crystal, space group, functional, result
VAl, No. 65, DFT (r2SCAN), ωp 3.19 eV; square root of the mean-square Fermi velocity 3.90 ×10⁵ m/s; λ × ρ0 19.7 ×10⁻¹⁶ Ω m²; min. plasma freq. 2.46 eV; largest principal value of ωp 3.63 eV; resistivity–mean free path product along the best axis 15.4 ×10⁻¹⁶ Ω m²
Mn6RuRh, P4/mmm, DFT (r2SCAN), ωp 3.83 eV; square root of the mean-square Fermi velocity 4.21 ×10⁵ m/s; λ × ρ0 15.2 ×10⁻¹⁶ Ω m²; min. plasma freq. 3.10 eV; largest principal value of ωp 4.99 eV; resistivity–mean free path product along the best axis 9.30 ×10⁻¹⁶ Ω m²
Hf3NbRu4, Pmmm, DFT (r2SCAN), ωp 4.16 eV; square root of the mean-square Fermi velocity 4.81 ×10⁵ m/s; λ × ρ0 15.7 ×10⁻¹⁶ Ω m²; min. plasma freq. 3.13 eV; largest principal value of ωp 4.69 eV; resistivity–mean free path product along the best axis 12.3 ×10⁻¹⁶ Ω m²
AgMnO3, No. 65, r2SCAN+U, ωp 1.97 eV; square root of the mean-square Fermi velocity 2.33 ×10⁵ m/s; λ × ρ0 34.3 ×10⁻¹⁶ Ω m²; min. plasma freq. 1.30 eV; largest principal value of ωp 2.36 eV; resistivity–mean free path product along the best axis 27.5 ×10⁻¹⁶ Ω m²
CaLaNi2Sb2, No. 194, DFT (r2SCAN), ωp 3.24 eV; square root of the mean-square Fermi velocity 4.56 ×10⁵ m/s; λ × ρ0 23.7 ×10⁻¹⁶ Ω m²; min. plasma freq. 1.26 eV; largest principal value of ωp 3.86 eV; resistivity–mean free path product along the best axis 17.7 ×10⁻¹⁶ Ω m²
LaMg3Ni2, No. 12, DFT (r2SCAN), ωp 3.53 eV; square root of the mean-square Fermi velocity 4.33 ×10⁵ m/s; λ × ρ0 18.1 ×10⁻¹⁶ Ω m²; min. plasma freq. 3.14 eV; largest principal value of ωp 4.11 eV; resistivity–mean free path product along the best axis 13.8 ×10⁻¹⁶ Ω m²
PtCu5Zn4, No. 12, DFT (r2SCAN), ωp 6.94 eV; square root of the mean-square Fermi velocity 8.85 ×10⁵ m/s; λ × ρ0 9.52 ×10⁻¹⁶ Ω m²; min. plasma freq. 6.64 eV; largest principal value of ωp 7.17 eV; resistivity–mean free path product along the best axis 8.92 ×10⁻¹⁶ Ω m²
PdAu2Al2, No. 36, DFT (r2SCAN), ωp 5.68 eV; square root of the mean-square Fermi velocity 8.20 ×10⁵ m/s; λ × ρ0 13.5 ×10⁻¹⁶ Ω m²; min. plasma freq. 4.35 eV; largest principal value of ωp 6.40 eV; resistivity–mean free path product along the best axis 11.5 ×10⁻¹⁶ Ω m²
CuAu4Zn2Sn, No. 166, DFT (r2SCAN), ωp 7.42 eV; square root of the mean-square Fermi velocity 11.1 ×10⁵ m/s; λ × ρ0 10.4 ×10⁻¹⁶ Ω m²; min. plasma freq. 7.39 eV; largest principal value of ωp 7.46 eV; resistivity–mean free path product along the best axis 10.3 ×10⁻¹⁶ Ω m²
Ti2CrCoIr2Ga2, No. 115, DFT (r2SCAN), ωp 1.00 eV; square root of the mean-square Fermi velocity 1.91 ×10⁵ m/s; λ × ρ0 102 ×10⁻¹⁶ Ω m²; min. plasma freq. 0.96 eV; largest principal value of ωp 1.07 eV; resistivity–mean free path product along the best axis 97.9 ×10⁻¹⁶ Ω m²
NbFe4Pt, F-43m, DFT (r2SCAN), ωp 2.88 eV; square root of the mean-square Fermi velocity 3.78 ×10⁵ m/s; λ × ρ0 24.0 ×10⁻¹⁶ Ω m²; current spin polarisation P 46 %
Ba2Sr3Ge4, No. 14, DFT (r2SCAN), ωp 0.92 eV; square root of the mean-square Fermi velocity 1.39 ×10⁵ m/s; λ × ρ0 88.1 ×10⁻¹⁶ Ω m²; min. plasma freq. 0.72 eV; largest principal value of ωp 1.14 eV; resistivity–mean free path product along the best axis 60.4 ×10⁻¹⁶ Ω m²